DFT results

| formula | space group | system | functional | remark | result |
|---|---|---|---|---|---|
| tetragonal TaOF2 | P4/mmm | - | DFT (r2SCAN) | doubtful: two programs disagree under PBEsol | R at 589 nm 82.38 %; optical extinction coefficient at a wavelength of 589 nm 1.093 |
| orthorhombic HfZrRh2Pd2Ag2 | Pmmm | periodic 1/1 multilayer | DFT (r2SCAN) | - | R at 589 nm 60.35 %; n at 589 nm 5.680; optical extinction coefficient at a wavelength of 589 nm 3.561; n at 193 nm 1.157; optical extinction coefficient at a wavelength of 193 nm 1.994 |